Simulation summary

We ran r²SCAN on an O atom (bonded to 2 Ga and 2 Zn; 3.08 Å from the defect) at an O vacancy holding two H (charge +2; as one H on metal and a hydroxyl; the missing O was bonded to 3 Zn; nearest metals Zn at 1.8 Å, Zn at 2.2 Å, Zn at 2.5 Å, Zn at 3.2 Å and In at 3.7 Å) in amorphous InGaZnO4 (cooled at 270 K/ps) (remark: such values missed their lab check; a learned potential made the glass) and found that its C_Q (e²qQ/h) of ¹⁷O is -2.98 MHz and its quadrupole asymmetry parameter η is 0.10.